Simulation summary

r²SCAN+rVV10 shifted to the HSE06 gap predicts that Ca2LaAgTe4 (P2/m) has a refractive index n for 589 nm light polarised at 50° to the c axis of 3.10, a nb(589 nm) of 3.10 and a RI at 589 nm (vibration direction 30° from a) of 3.15.